| Formula | Space group | Case | Functional | Result |
|---|---|---|---|---|
| AgCuIn | I4mm | - | r²SCAN | lattice parameter along the a axis 3.279 Å; lattice parameter c 9.406 Å; density 9.401 g/cc; average nearest-neighbor distance 2.731 Å; shortest In nearest-neighbour distance 2.773 Å; d_max from In to its first coordination shell 3.279 Å |
| CaCd2ZnO4 | Pm | Pm order with 46% unlike pairs | GGA-PBE | lattice parameter along the a axis 5.681 Å; b-axis lattice constant 3.610 Å; lattice parameter c 6.243 Å; density 5.114 g/cc; average nearest-neighbor distance 2.115 Å |